First-principles data

When the (010) surface of In<sub>2</sub>Ga<sub>2</sub>STe<sub>5</sub> (Cm) (8.3-Å-thick slab) is calculated with PET-OMat-S (machine-learned potential), the specific surface energy is 0.2 J/m2. We ran optPBE-vdW on the (100) surface of CsCuS (Cmcm) (10.5-Å-thick slab) (remark: doubtful: it includes the strain energy of another functional's geometry) and found that its specific surface energy is 0.3 J/m2. When the (001) surface of Hf4AuS8 (F-43m) (10.4 Å film) is calculated with WC (remark: doubtful: it includes the strain energy of another functional's geometry), the specific surface energy is 0.5 J/m2. We ran DFT (PBEsol) on the (001) surface of Au<sub>3</sub>Ag<sub>2</sub>In (P2/m) (6.4-Å-thick slab) and found that its specific surface energy is 0.9 J/m2. We ran HSE06 hybrid DFT on the (010) surface of YMoN<sub>3</sub> (P2<sub>1</sub>/m) (3.6-Å-thick slab) and found that its specific surface energy is 1.0 J/m2. We ran PET-OMat-S (machine-learned potential) on the (110) surface of Sr2MgZn (P4/mmm) (13.7 Å film) and found that its specific surface energy is 0.4 J/m2. When the (010) surface of Sr<sub>2</sub>NiGe<sub>2</sub> (C2/m) (8.6-Å-thick slab) is calculated with SG4 (remark: doubtful: it includes the strain energy of another functional's geometry), the specific surface energy is 0.9 J/m2. We ran mBEEF on the (11-20) surface of RhPt<sub>3</sub> (R-3m) (8.2-Å-thick slab) (remark: doubtful: it includes the strain energy of another functional's geometry) and found that its specific surface energy is 2.1 J/m2. We ran rMS-RPBEl on the (110) surface of LaNiBi (F-43m) (11.7-Å-thick slab) (remark: doubtful: it includes the strain energy of another functional's geometry) and found that its specific surface energy is 0.9 J/m2. When the (010) surface of CoMnS3 (P21/m) (8.2 Å film) is calculated with HSE06 hybrid DFT (remark: doubtful: it includes the strain energy of another functional's geometry), the specific surface energy is 1.1 J/m2. When the (100) surface of BaAu<sub>2</sub>Ga<sub>2</sub> (I4/mmm) (6.8-Å-thick slab) is calculated with HSE06 hybrid DFT (remark: doubtful: it includes the strain energy of another functional's geometry), the specific surface energy is 0.7 J/m2. When the (11-20) surface of Ni<sub>2</sub>In<sub>3</sub> (P-3m1) (4.4-Å-thick slab) is calculated with HISS (remark: doubtful: it includes the strain energy of another functional's geometry), the specific surface energy is 1.2 J/m2. We ran DFT (PBEsol) on the (010) surface of WMo2Si6 (Fmmm) (7.8 Å film) and found that its specific surface energy is 2.6 J/m2. When the (100) surface of IrAsTe (Pmn21) (9.8 Å film) is calculated with TM (remark: doubtful: it includes the strain energy of another functional's geometry), the specific surface energy is 1.5 J/m2. When the (100) surface of YRhPO (P4/nmm) (7.8-Å-thick slab) is calculated with r2SCAN meta-GGA, the specific surface energy is 1.3 J/m2. We ran r²SCAN+SOC on the (010) surface of PtAg3 (C2/m) (5.7 Å film) (remark: doubtful: it includes the strain energy of another functional's geometry) and found that its specific surface energy is 1.3 J/m2.